Formula & Space group & Case & Functional & Remark & Result \\
\hline
SiH$_{3}$SiH$_{2}$SiH$_{2}$/NiSi(111) with mixed Ni/Si termination & - & - & rev-vdW-DF2 & - & shortest bond from adsorbate Si to surface Si 2.32 Å; shortest bond from adsorbate Si to surface Ni 2.55 Å; shortest bond from adsorbate H to surface Ni 1.71 Å; longest Si-H bond length within the adsorbate 1.60 Å; longest Si-Si bond length within the adsorbate 2.36 Å \\
amorphous MoO3 with 4.1 OH per nm² (a model of molybdenum's native oxide) & - & reaction OH* + aniline → NHPh* + H2O, 1.46 nm² cell, gas at 10 Pa & transition-state theory on r2SCAN+rVV10 & this method missed its lab check on sticking probabilities; an electron probably moves on adsorption; an upper limit; one patch of a glass that a learned potential made; the adsorbed molecule is an ion; with estimated vibrations & log10 of the net rate per site in s⁻¹, ignoring competing reactions (150 °C) -5.2; log10 of the net rate per site in s⁻¹, ignoring competing reactions (250 °C) -4.0; log10 of the net rate per site in s⁻¹, ignoring competing reactions (350 °C) -3.5; log10 of the net rate per site in s⁻¹, ignoring competing reactions (450 °C) -3.0 \\
rutile titanium(IV) oxide & P4$_{2}$/mnm, no. 136 & vanadium on the titanium site & DFT-HSE06 & - & distance from the V atom to its nearest neighbour, O (charge -3) 1.99 Å; displacement of the V atom from the lattice site (charge -3) 0.00 Å \\
self-trapped holes (a peroxide at charge +2) in amorphous InGaZnO4 of low density (5.53 g/cm³) & - & on atoms within a few Å of an O site at the top of the valence band, originally bonded to Ga at 1.84 Å, Zn at 1.87 Å, Zn at 1.91 Å & DD-PBE0 & a learned potential made the glass; not checked against measurements, and a related check on crystals missed; a single hole may be bound too weakly; one site in one model & effective correlation energy U -0.42 eV \\
the reaction Ru(C6H6)(tmm)(g) + 4 O2(g) → Ru(s) + C6H6(g) + 4 CO2(g) + 3 H2(g) & - & tmm: trimethylenemethane & ωB97M-V with measured sublimation enthalpies & this method missed its lab check & reaction enthalpy at 298 K -18.55 eV \\
non-crystalline In–Ga–Zn oxide with [In]:[Ga]:[Zn] = 2:1:1 & - & O atom (bonded to 1 In, 1 Ga and 1 Zn at 1.80 to 2.17 Å), quenched sample no. 3, free of defects & LAK on r2SCAN geometries & such values missed their lab check; a learned potential made the glass & quadrupole coupling C_Q of ¹⁷O 3.63 MHz \\
the gas-phase dissociative ionization e⁻ + RhCp(CO)(OH2) → RhCp(OH2) + CO⁺ + 2 e⁻ & - & - & B2GP-PLYP-D3(BJ)//ωB97X-D3(BJ) & not checked against measurements & thermochemical threshold energy at 0 K 16.53 eV \\
cleavage of the CHClI–F bond in gas-phase CHFClI & - & - & PBE0-D3(BJ)//ωB97X-D3(BJ) & not checked against measurements & bond dissociation energy at 0 K 4.40 eV \\
gaseous Ir(O)H2 & - & name: dihydridooxoiridium & ωB97M-V without VV10//ωB97X-D3(BJ) & not checked against measurements & mean static electronic polarizability 6.41 Å³ \\
an adlayer of iPr-amd on Al/Co-terminated CoAl(110) & - & 1.6 nm² cell, iPr-amd: N,N'-diisopropylacetamidinate & r2SCAN+rVV10//rev-vdW-DF2 & not checked against measurements; the program warned about an electronic state; the slab's lower magnetic state isn't used & mean formation energy per adsorbate (0.6 per nm², against CH4(g), NH3(g) and H2(g)) 5.83 eV \\
wurtzite AlN with Mg on 4.17% of the cation sites and Hf on 4.17% of the cation sites & - & stress-free, one quasi-random Al44Mg2Hf2N48 cell, single domain & DFT-PBEsol & the same calculation in r2SCAN+rVV10 missed its lab check & piezoelectric constant d33 7.9 pm/V; piezoelectric constant d31 -3.2 pm/V; piezoelectric constant d15 -3.2 pm/V; piezoelectric constant d33,f of a clamped film (along c) 5.67 pm/V \\
CdI2-type hafnium(IV) sulfide & - & $\mathrm{Sc_{Hf}}$ defect, μ$_{i}$ = μ$_{i}$(pure element) for every species & r2SCAN+rVV10 with HSE06 band edges & not checked against measurements & formation energy with Fermi level in mid gap 0.01 eV; most stable charge with Fermi level in mid gap -1 e \\